Ba3In2O5F2 (I4/mmm, No. 139) was studied in DFT (PBEsol), where its mean atomic volume equals 16.5 Å³/atom.